DFT results

Compound & Case & Functional & Remark & Work function [eV] \\
\hline
Mo$_{2}$S$_{2}$SeTe & arsenic at the selenium position (AsSe) in a sheet, 25% As & r2SCAN & doubtful & 5.03 \\